Calculated properties

the reaction Zn(C2H5)Cl* → Zn(C2H5)* + Cl* on Mo(110) | harmonic transition-state theory on r2SCAN+rVV10//rev-vdW-DF2 (remark: the same calculation in rev-vdW-DF2 missed its lab check on barriers; no saddle, as the path falls straight to the products; a reactant or product has no intact minimum) | common logarithm of the rate constant of the back reaction in s⁻¹ per site, at 300 °C and unit coverages 4.4
H-elimination step BHN(C(CH3)(NCH3))(CH3)(ad) → BN(C(CH3)(NCH3))(CH3)(ad) + H(ad) on Ru(10-15) | harmonic transition-state theory on rev-vdW-DF2 (remark: this method missed its lab check on barriers) | common logarithm of the rate constant of the back reaction in s⁻¹ per site, at 300 °C and unit coverages 7.9
SiH3Br(ads) → SiH3(ads) + Br(ads) on Si-terminated tetragonal MoSi2(112) | harmonic transition-state theory on RPBE//rev-vdW-DF2 | common logarithm of the rate constant of the back reaction in s⁻¹ per site, at 300 °C and unit coverages -2.8 | reactive sticking coefficient at 300 °C (log10) -8.4
the reaction Rh(cod)(Cp)* → Rh(cod)* + (Cp)* on Rh(211), cod: 1,5-cyclooctadiene | harmonic transition-state theory on RPBE//rev-vdW-DF2 | common logarithm of the rate constant of the back reaction in s⁻¹ per site, at 300 °C and unit coverages -8.5 | reactive sticking coefficient at 300 °C (log10) -7.3
reaction Si3H8* + Cl* → SiH3SiH2SiH2* + HCl* on Si-terminated C54-TiSi2(111) precovered with 10.3 Cl per nm², 1.36 nm² cell | harmonic transition-state theory on r2SCAN+rVV10//rev-vdW-DF2 (remark: the same calculation in rev-vdW-DF2 missed its lab check on clean surfaces' barriers; the surface itself rearranges; the layer rearranges into a lower form than its reference; an adsorbed state may be short-lived; the layer has a lower arrangement that the search missed; the barrier may be too high, as the path starts above the reactants' lowest state; may include a further rebuilding of the surface) | common logarithm of the rate constant of the back reaction in s⁻¹ per site, at 300 °C and unit coverages -9.9